## CdAlSbTe [R3m, no. 160]
HSE06+D3 results
remark: without LO-TO splitting
highest zone-center phonon frequency: 324 cm-1